DFT results

4H-SiC, F_i-Mg_Si pair, 4H structure, spin-1 center with net charge +1, k site of the Si sublattice, roughly Cs symmetry
functional: r2SCAN on HSE06 geometries
combined contribution of all carbon atoms to the net spin magnetisation: 1.82 electrons
combined contribution of all fluorine atoms to the net spin magnetisation: 0.04 electrons
combined contribution of all magnesium atoms to the net spin magnetisation: 0.09 electrons
combined contribution of all silicon atoms to the net spin magnetisation: 0.05 electrons